[DFT-PBEsol] InP, S at the P position, charge +1: distance from S to In (the 4 nearest In) = 2.65 Å, stretching force constant between S and In (the 4 nearest In) = 2.7 eV/Å²